Calculated properties

hexagonal NbMoPt<sub>6</sub> (space group P-6m2, #187), ε_[0001] = -1%, uniaxial | rev-vdW-DF2 | cell volume per atom: 16 A^3/atom